formula & space group & case & theory & remark & overall reaction energy, normalised to the number of atoms removed [eV] \\
\hline
HfF$_4$ (100) with one HfF$_4$ unit added & - & reaction Hf* + 4 F* + 2 H2(g) → HfH2F2(g) + 2 HF(g) at the added Hf atom (originally bonded to 6 F), simulation cell with a 1.52 nm² cross-section parallel to the surface & HSE06-D3(BJ)//r²SCAN+rVV10 & r2SCAN+rVV10 missed its lab check on which materials etch & 5.79 \\
(11-20) facet of α-AlF$_3$ & - & reaction Al* + 3 F* + SiBr4(g) → Al vacancy + AlF2Br(g) + SiFBr3(g) at a top Al atom (originally bonded to 5 F), simulation cell with a 1.39 nm² cross-section parallel to the surface & HSE06-D3(BJ)//r²SCAN+rVV10 & r2SCAN+rVV10 missed its lab check on which materials etch & 3.64 \\
fluorinated monoclinic ZrO2(-111), with 18.0 F per nm² & - & reaction Zr* + 4 F* + C2H6(g) → Zr vacancy + ZrF3(C2H5)(g) + HF(g) at a top Zr atom (originally bonded to 6 F; already out on the surface, 6.4 Å from its lattice site), in a rebuilt form of the surface, 1.33 nm² cell & r²SCAN+rVV10 & this method missed its lab check on which materials etch; the surface has many rebuilt forms, and lower ones may exist; the surface is metastable, as it has a lower form & 4.97 \\
bulk SrF2 & Fm-3m & etch reaction SrF2(s) + 2 CH3OH(g) → Sr(OCH3)2(g) + 2 HF(g) & r²SCAN+rVV10 & - & 6.06 \\